Q: What does HSE06 give for SrCaSn2Te4 (P2/m)?
A: The hole conductivity effective mass (directional harmonic mean) is 0.300 m0.

Task: estimate the LDA result for ordered KNaS0.5Se0.5 (P4mm) (remark: doubtful).
Answer: hole conductivity effective mass (directional harmonic mean) 1.253 m0

Task: estimate the LDA result for Zn3SeTe2 (I-4m2).
Answer: hole conductivity effective mass (directional harmonic mean) 0.203 m0, G_H 24.64 GPa, polycrystalline Young's modulus (Hill) 65.69 GPa, C11 105.7 GPa and C12 37.46 GPa

Task: estimate the PBEsol result for ordered Sr0.25Ca0.75O (P-43m) (remark: doubtful).
Answer: hole conductivity effective mass (directional harmonic mean) 3.119 m0